Computed values

With HSE06 on r2SCAN geometries, we obtain for an H atom (neighbours Ga at 1.64 Å (which has 3 O), Zn at 1.77 Å (3 O); nearest O at 2.69 and 2.74 Å) at an O vacancy holding two H (charge +2; as one H on metal and a hydroxyl; the missing O was bonded to 2 Ga and 1 Zn; nearest metals Ga at 1.8 Å, Zn at 1.9 Å, Ga at 2.4 Å, In at 2.8 Å and Zn at 3.6 Å) in amorphous InGaZnO4 (cooled at 270 K/ps) (remark: such values missed their lab check, which had only other elements; a learned potential made the glass; includes a lasting rearrangement of the glass) a ²H quadrupole coupling constant C_Q of 0.074 MHz and an asymmetry parameter of the nuclear quadrupole interaction of 0.32.
Calculations on an H atom (neighbours Zn at 1.58 Å (which has 3 O), Ga at 1.76 Å (4 O); nearest O at 2.35 and 2.44 Å) at an O vacancy holding one H (charge -1; as H on metal; the missing O was bonded to 1 In, 1 Ga and 2 Zn; nearest metals Zn at 1.6 Å, In at 2.0 Å, In at 2.2 Å, Zn at 2.3 Å and Ga at 3.0 Å) in In-Ga-Zn oxide (amorphous, 4:2:3 metal atomic ratio) with LAK on r2SCAN geometries (remark: such values missed their lab check, which had only other elements; a learned potential made the glass; it may ionize in a larger cell; metals trap two of the electrons, and in HSE06 such forms are almost never as stable as charge +1) yield a ²H quadrupole coupling constant C_Q of 0.091 MHz and an asymmetry parameter of the nuclear quadrupole interaction of 0.20.
Calculations on an H atom (of a hydroxyl; nearest O at 1.002 and 1.67 Å; its O has Zn at 2.03 Å (which has 3 O), In at 2.18 Å (5 O), In at 2.36 Å (6 O)) at interstitial H (charge -1; as a hydroxyl; nearest metals Zn at 2.4 Å, In at 2.6 Å, Zn at 2.6 Å, In at 2.7 Å and Zn at 2.9 Å) in In-Ga-Zn oxide (amorphous, 5:1:3 metal atomic ratio) with HSE06 on r2SCAN geometries (remark: such values missed their lab check, which had only other elements; a learned potential made the glass; it may ionize in a larger cell; metals trap two of the electrons, and in HSE06 such forms are almost never as stable as charge +1; includes a lasting rearrangement of the glass) yield a ²H quadrupole coupling constant C_Q of 0.190 MHz and an asymmetry parameter of the nuclear quadrupole interaction of 0.06.